Calculated properties

* LuHOS in P21/m: r²SCAN density 6.353 g/cm³, mean distance to the nearest neighbour 1.726 Å, lattice constant a 5.351 Å, lattice constant b 3.834 Å, lattice constant c 6.223 Å, β of the conventional cell 113.5 °
* YIn$_2$Sc$_3$Pd$_6$ in Immm: r²SCAN density 8.319 g/cm³, mean distance to the nearest neighbour 2.820 Å, lattice constant a 4.706 Å, lattice constant b 6.582 Å, lattice constant c 14.07 Å, mean distance from In to its 8 nearest neighbours 2.883 Å
* AgPd$_4$Sn in R3: r²SCAN density 11.25 g/cm³, mean distance to the nearest neighbour 2.811 Å, lattice constant a 4.921 Å, lattice constant c 13.78 Å, mean distance from Pd to its 12 nearest neighbours 2.831 Å, mean distance from Ag to its 12 nearest neighbours 2.833 Å
* Fe$_5$As$_4$ in Imm2: r²SCAN density 7.285 g/cm³, mean distance to the nearest neighbour 2.453 Å, lattice constant a 3.749 Å, lattice constant b 10.35 Å, lattice constant c 6.799 Å, mean distance from As to its 7 nearest neighbours 2.536 Å
* La2Ni4AsPN2 in Amm2: r²SCAN density 7.595 g/cm³, mean distance to the nearest neighbour 2.165 Å, lattice constant a 6.848 Å, lattice constant b 3.664 Å, lattice constant c 11.27 Å, mean distance from As to its 6 nearest neighbours 2.409 Å
* Mg$_2$NbAs$_3$ in Cmc2$_1$: r²SCAN density 4.273 g/cm³, mean distance to the nearest neighbour 2.557 Å, lattice constant b 7.748 Å, mean distance from Nb to its 4 nearest neighbours 2.519 Å
* USOCl$_2$ in R3m: r2SCAN+D3(BJ) density 4.903 g/cm³, mean distance to the nearest neighbour 2.312 Å, mean distance from O to its nearest neighbour 1.750 Å, mean distance from S to its nearest neighbour 2.261 Å
* ordered BiSbSTe$_{1.5}$Se$_{0.5}$ in Cm: rev-vdW-DF2 density 6.573 g/cm³, mean distance to the nearest neighbour 2.845 Å, lattice constant a 19.82 Å, lattice constant b 4.202 Å, lattice constant c 7.266 Å, β of the conventional cell 97.53 °